Calculated properties

- orthorhombic Sc2SeS2 in Immm: r2SCAN B0 61 GPa
- hexagonal K2Mo9Se9 in P63/m: r2SCAN volume 24.6 Å³/atom
- YNi2Si in Pnma, (201) surface, no spin: r2SCAN work function Φ 3.70 eV
- orthorhombic Sr3Hg3Sn2 in Cmcm: r2SCAN ΔEf -0.62 eV/atom